DFT results

crystal & space group & case & theory & remark & magnetization M [μB per atom] \\
\hline
Hg2MnLu & P4/mmm, tetragonal & under biaxial strain of +2% in the (100) plane, other dimensions fixed & GGA-PBEsol & - & 0.00 \\
ReMgSr2S6 & I4/m, tetragonal & - & GGA-PBE & - & 0.08 \\
VInO3 & R3c, rhombohedral & under uniaxial strain of -2.4% in the [0001] direction & GGA-PBEsol & - & 0.39 \\
Sn3Co9Sc3Si2 & P-62m, hexagonal & - & GGA-PBE & - & 0.00 \\
FeSb & Cmcm, orthorhombic & biaxially strained by -0.8% in the (001) plane & GGA-PBEsol & - & 0.00 \\
Ce2TeS & P4/mmm, tetragonal & - & GGA-PBEsol & doubtful & 0.32 \\
AuNi & P-6m2, hexagonal & - & LAK & - & 0.33 \\
V2S3Se & - & two-dimensional structure, isotropic in-plane strain of +1% & GGA-PBEsol & - & 0.27 \\